Calculated properties

[SevenNet-0 (machine-learned potential)] WMn3 (space group Fm-3m, cubic): Hill shear modulus = 32.80 GPa, Young's modulus E in the Hill approximation = 93.93 GPa, highest Γ-point phonon frequency of the simulation cell = 220.8 cm⁻¹, mixing energy relative to W and Mn in the Im-3m structure = -73.86 meV/atom, Poisson's ratio (Hill) = 0.432, longitudinal acoustic velocity (polycrystalline average) = 4.849 km s⁻¹
[DFT-PBEsol] GaInAl10N12 (space group C2/m, monoclinic): avg. distance from In to its 6 NNs = 2.174 Å, avg. distance from Ga to its 6 NNs = 2.091 Å
[PBE+D3(BJ)] GaInSe2 (space group P3m1, trigonal), sheet, 3-layer: cleavage energy E_cl = 0.31 J/m²
[DFT-r2SCAN] Mg2CaSrO8 (space group P-1, triclinic): excess enthalpy over a mechanical mixture of P21/c CaMgO4 and P21/c SrMgO4 = 2.217 meV/atom
[DFT (LDA)] GeBi2Te4 (space group R-3m), sheet, 1 layer: E_vac − E_CBM = 4.36 eV
[revPBE] D022 Al3V, Si substituting for Al (site 1 of 2), 1 in every 27 substituted (remark: doubtful: it includes the strain energy of another functional's geometry): ΔE_sub = 0.27 eV
[PBE0@PBE] SnSiO4 (100) surface (space group P-42_1m, tetragonal), d_slab = 6.8 Å: calculated smallest valence-to-conduction band gap at the same k-point = 4.713 eV
[PBE+D3(BJ)] LiO4I (space group I4_1/a, tetragonal), sheet, 5-layer: ionization energy = 8.59 eV
[mBJ] AlInO3 (space group P6_3/mmc, hexagonal): calculated largest spacing between adjacent energy levels near the Fermi level = 4.305 eV, calculated gap between the highest occupied and lowest unoccupied levels = 4.305 eV
[PBE+D3(BJ)] AlGa2As3 (010) surface (space group Imm2, orthorhombic), d_slab = 6.0 Å: ionization energy = 5.17 eV
[rev-vdW-DF2] Sc2InN3 (space group P-3m1), (10-10) surface, 14.0 Å film: E_vac − E_CBM = 3.76 eV
[PET-OMat-S (machine-learned potential)] Nb2W (space group P-3m1, trigonal), Mn substituting for W, +1% biaxial strain in the (0001) plane (cubic {111}), 1 in 9 substituted: ΔE_sub = 0.29 eV